Calculated properties

promethium rhodium silicide Pm$_{2}$RhSi$_{3}$ in No. 191, (20-21) facet / r2SCAN meta-GGA / E$_{surf}$ 1.30 J/m²
titanium vanadium gallium nitride TiVGaN in No. 164, (01-11) facet / r2SCAN meta-GGA / E$_{surf}$ 1.94 J/m²
MnSiF$_{6}$ in No. 148 / r²SCAN+U / E$_{form}$ -3.29 eV per atom
iron rhodium boride FeRh$_{10}$B$_{3}$ in No. 225 / r2SCAN meta-GGA / largest site-resolved magnetic moment 3.54 μB / volume magnetization μ$_{0M}$ 0.54 T / spin polarization ratio at the Fermi energy (absolute value) 32 % / min(E$_{non}$-FM) − E$_{FM}$ 100.1 meV per magnetic atom
intermetallic GdCd$_{3}$ in No. 194 / r2SCAN meta-GGA / mass density 8.68 g cm⁻³ / E$_{compound}$ − E$_{competing}$ phases -8 meV/atom / E$_{coh}$ 2.11 eV per atom / density of states at the Fermi energy 0.45 per eV per atom
Cd$_{3}$Se$_{2}$S in No. 9 / HSE06 hybrid DFT / calculated energy gap 1.69 eV
In$_{3}$AgP$_{2}$Te$_{2}$ in No. 115 / derived from DFT (r²SCAN) / r2SCAN mean-field band gap underlying one-shot GW 0.35 eV
CuPN$_{2}$ in No. 122 / r²SCAN, harmonic / lowest zone-center optical phonon frequency from r2SCAN (imaginary modes shown as negative) 116 cm⁻¹ / highest optical phonon frequency at the Gamma point calculated with r2SCAN without LO/TO splitting 1016 cm⁻¹ / minimum r2SCAN phonon frequency at cell-doubling zone-boundary points (negative if imaginary) 97 cm⁻¹ / max. imag. phonon freq. (r2SCAN, listed as negative, 0 if none) 0 cm⁻¹ / maximum phonon frequency (r2SCAN) 1113 cm⁻¹ / mode-averaged phonon frequency ω$_{avg}$ from the r2SCAN meta-GGA 493 cm⁻¹
GaAsS3 in No. 36, (010) face / r²SCAN+rVV10 / E$_{surf}$ 0.14 J/m²
chromium oxide CrO$_{2}$ in No. 62 / HSE06 hybrid DFT / calculated energy gap 1.42 eV
stannite-type GaZn$_{2}$CuSe$_{4}$ / r2SCAN meta-GGA / mass density 5.41 g cm⁻³ / E$_{compound}$ − E$_{competing}$ phases 4 meV/atom / E$_{coh}$ 3.18 eV per atom
lead zirconium titanium oxide Pb$_{3}$Zr$_{2}$TiO$_{9}$ in No. 156 / r2SCAN meta-GGA / mass density 7.92 g cm⁻³ / E$_{compound}$ − E$_{competing}$ phases 34 meV/atom / E$_{coh}$ 5.96 eV per atom
(1 0 0)-oriented intermetallic TaMnIr$_{2}$ surface in No. 123 / r2SCAN meta-GGA / E$_{surf}$ 2.68 J/m²
FeAsS in No. 14 / r2SCAN meta-GGA / E$_{form}$ -0.36 eV per atom
orthorhombic β-AlLiO$_{2}$ / HSE06 hybrid DFT / calculated smallest direct gap 7.10 eV
bismuth magnesium oxide Bi$_{2}$MgO$_{6}$ in No. 136 / r2SCAN meta-GGA / G 70 GPa / elastic modulus 181 GPa
FeCo2B in Pnma, (001) surface / r2SCAN meta-GGA / E$_{surf}$ 2.66 J/m²
antifluorite Cu$_{2}$Te / r2SCAN meta-GGA / magnetization M 0.00 μ_B/atom
titanium oxide Ti$_{8}$O$_{13}$ in No. 148 / r2SCAN meta-GGA / E$_{form}$ -3.20 eV per atom
Ni$_{2}$LaGeH in No. 63 / r2SCAN meta-GGA / mass density 7.69 g cm⁻³ / E$_{compound}$ − E$_{competing}$ phases 12 meV/atom / E$_{coh}$ 4.48 eV per atom / density of states at the Fermi energy 0.36 per eV per atom
lithium beryllium antimonide LiBeSb in No. 186 / r2SCAN meta-GGA / calculated energy gap 1.12 eV
potassium indium oxide KInO$_{2}$ in No. 166 / r²SCAN+rVV10 / mass density 5.40 g cm⁻³ / E$_{compound}$ − E$_{competing}$ phases -136 meV/atom / E$_{coh}$ 4.20 eV per atom
Al$_{2}$MgO$_{4}$ spinel / r2SCAN meta-GGA / G 107 GPa / elastic modulus 272 GPa [observed: shear modulus 108.2 GPa (300 K), Young's modulus 238 GPa (spinel, ceramic, 5% porosity)]
(10-14)-oriented Sc$_{2}$GeSe surface in No. 166 / r²SCAN+rVV10 / WF 4.15 eV
Sr2RuNbO6 in I4/m, (211) surface / r2SCAN meta-GGA / E$_{surf}$ 1.46 J/m²
FeN in F-43m / the RPA on formation and cohesion (on r²SCAN's orbitals) / atomisation energy per atom within the random phase approximation (RPA) 4.51 eV per atom / RPA energy of formation ΔE$_{f}$ -0.013 eV per atom
calcium lutetium telluride CaLu$_{2}$Te$_{4}$ in No. 10 / r²SCAN+rVV10 / volume 32.9 A^3/atom
Ni5O4(AsO4)2 in C2/m / r2SCAN meta-GGA / G 63 GPa / elastic modulus 161 GPa
BaTeO3 in P21/m / r²SCAN+rVV10 / E$_{form}$ -2.15 eV per atom
intermetallic Fe$_{2}$Ga in No. 62 / r2SCAN meta-GGA / magnetization M 1.67 μ_B/atom
intermetallic CaAu$_{2}$Cd$_{5}$ in No. 71 / DFT (PBEsol) / mass density 9.63 g cm⁻³ / E$_{compound}$ − E$_{competing}$ phases 10 meV/atom / density of states at the Fermi energy 0.35 per eV per atom
Cu2MnGeS4 in Pmn21, (120) surface / r2SCAN meta-GGA / E$_{surf}$ 0.34 J/m²